Computed values

We ran rev-vdW-DF2 on Ti(CH₃C(CH₃)O)(ads) on Ti₅Si₃(0001) (Si/Ti-terminated) and found that its shortest adsorbate-surface Ti-Ti bond length is 2.56 Å, its minimum adsorbate–surface Ti–Si distance is 2.56 Å, its minimum adsorbate–surface C–Ti distance is 2.31 Å, its minimum adsorbate–surface H–Ti distance is 2.09 Å, its minimum adsorbate–surface O–Ti distance is 2.02 Å and its C–C bond distance in the adsorbate is 1.53 Å. We ran r²SCAN+rVV10 on the etch step *AsH2 + *AsH → *As + AsH3(g) (AsH3 forming from AsH2 and a neighbouring AsH; once the site has reacted with 3 HF) on GaAs(110) (clean surface) (cell area 1.35 nm²) (remark: not checked against measurements; a better way to the gas may need less; the product's form varies between like surfaces; the reference surface relaxed to a lower form) and found that its E_des of the gaseous product is 1.04 eV. We ran HISS on an O vacancy with added N near the interface of amorphous HfO2 on amorphous SiO2 (0.3 Å into the amorphous HfO2 from interface 1) (remark: one site in one model; shallow levels aren't counted) and found that its stable defect charge at EF − EV = 0, with EV that of a-HfO₂ is 2 e and its equilibrium charge state at EF = EC in a-HfO₂ is -1 e. We ran optB88-vdW//rev-vdW-DF2 on ScCp3 adsorbed on Al/Sc-terminated Al3Sc(111) precovered with 6.9 H per nm² (2.03 nm² cell) (remark: the same calculation in rev-vdW-DF2 missed its lab check on clean surfaces; the surface itself rearranges; the search may have missed a lower arrangement of the layer) and found that its adsorption energy (negative values indicate binding) is -1.10 eV and its adsorption energy relative to that on the clean surface (positive = destabilized) is 0.41 eV. When the reaction Cu(P(CH3)3)(Cp)* → Cu(Cp)* + P(CH3)3* on Al-terminated θ-CuAl2(001) precovered with 21.9 Cu per nm² (supercell area of 1.83 nm²) is calculated with optB88-vdW//rev-vdW-DF2 (remark: the same calculation in rev-vdW-DF2 missed its lab check on clean surfaces' barriers; an adsorbate's ring lies on the surface, and has nearly left its metal; it may split as it lands; the layer has a lower arrangement that the search missed; the layer is metastable), the transition-state energy relative to the adsorbed reactant is 0.20 eV. We ran r²SCAN+rVV10 on a loss peak (mostly the umbrella of CH3 bonded to Si) in the infrared difference spectrum (after less before, reacting groups only, field normal to the surface, 20 cm-1 line width) of the step O-SiMe3* + Al2Me6 → O-Al2Me5* + SiMe4 (earlier: SiMe3(NMe2) binds at O-H and loses NMe2 as HNMe2) on hydroxylated (101) face of α-cristobalite SiO₂ with 4.9 OH nm⁻² present as single silanols (1.6 nm² surface cell) (remark: such values missed their lab check in r2SCAN+rVV10; the product may have lower forms) and found that its harmonic vibrational frequency is 1274 cm-1. We ran ωB97M-V/C-PCM//B3LYP-D4 on the wet-etch step in which aqueous F⁻ breaks the In-N bond of the InN cluster model In(NH₂)₂(NH₃)-NHIn(NH₂)₂(NH₃) (explicit solvation by 3 further H2O, 1 mol dm⁻³ etchant, mechanism in which the metal first coordinates the new ligand) (remark: this method missed its lab check; the change with temperature is unreliable; the metal has fewer neighbors than in many solids, so may react far more easily than its film; the metal may hold too few waters; ωB97M-V's barriers on metals are below measured ones; forms with a further bridge, which can be much lower, were left out) and found that its log10 of the per-bond transition state theory rate in s⁻¹ at 80 °C in 1 M etchant is 5.4. We ran LAK with a full core hole on r²SCAN geometries on an O atom (neighbours Ga at 1.87 Å (which has 4 O), Ga at 1.89 Å (4 O), In at 2.11 Å (5 O); 2.23 Å from the defect) at an O vacancy (charge 0; the missing O was bonded to 3 Ga; nearest metals Ga at 1.5 Å, Ga at 1.6 Å, Ga at 2.3 Å, In at 3.1 Å and Ga at 3.4 Å) in amorphous In-Ga oxide (In:Ga = 1:5) (1 eV broadening, energy scale calibrated to ZnO's measured peak) (remark: such values missed their lab check; a learned potential made the glass) and found that its oxygen K-edge photoabsorption onset (defined by σ reaching 0.25 Mb) is 532.03 eV, its centre of gravity of the oxygen K-edge X-ray absorption spectrum over 528–548 eV is 538.75 eV, its position of the 1st of 4 absorption peaks at the O K edge is 532.9 eV, its energy of the 2nd of 4 maxima in the oxygen K-edge X-ray absorption spectrum is 536.3 eV, its oxygen K-edge NEXAFS peak position (3rd peak out of 4) is 543.0 eV and its position of the 4th of 4 absorption peaks at the O K edge is 545.6 eV. We ran PW6B95-D3(BJ)//ωB97X-D3(BJ) on the pre-reactive complex for gas-phase ligand exchange between WO₂Cl₂ and AlH(CH₃)₂ to form WH(O)₂Cl and Al(CH₃)₂Cl (singlet spin state) (remark: not checked against measurements) and found that its 298 K enthalpy referenced to the isolated reactants is -150.0 kJ/mol. When perovskite SrZrO₃ with 1 In and 1 Nb both substituting for Zr per 8 formula units (lowest-energy config. found, stress = 0, SG P-1, pseudocubic a ≤ b ≤ c) is calculated with DFT-LDA (remark: the same calculation in r2SCAN+rVV10 missed its lab check), the soft-mode frequency along the a axis is 113 cm-1, the polar soft-mode frequency ωSM along b is 102 cm-1, the soft-mode frequency ωs in the c direction is 155 cm-1, the relative contribution of the soft mode to the lattice dielectric constant along a is 0.15, the relative weight of the soft mode in the phonon part of the permittivity (E ∥ b) is 0.12 and the Δε_soft/ε_ion along c is 0.12. When an extra Al atom on the S side of free-standing Janus monolayer WSSe in the 2H phase is calculated with HSE (remark: depends on the cell's size; not checked against measurements), the neutral defect formation energy referenced to fcc Al is 2.35 eV. When a C atom (bonded to 4 Si at 1.83 to 1.90 Å; 3.1 Å from the defect's centre; 2.2 Å into the 4H-SiC from the interface) at Si on C's site (charge 0; 3.7 Å into the 4H-SiC from the interface) in a stack of SiO₂/4H-SiC(11-20) is calculated with HSE06 ΔSCF (remark: atoms' shifts narrowly missed their lab check; one small model of the interface), the C 1s BE shift vs. the same atom without the defect is -0.03 eV.